Computed values

At the GGA-PBEsol level, lithium oxychloride (Li₃OCl) (Pm-3m) shows a unit-cell edge length a of 3.841 Å, a density of 2.117 g/cm^3, a nearest-neighbor distance averaged over all atoms of 2.080 Å, a shortest O–neighbor distance in the first coordination shell of 1.921 Å and a longest center-to-vertex distance in the O coordination polyhedron of 1.921 Å. Experimentally, it has a = 3.91 Å (antiperovskite).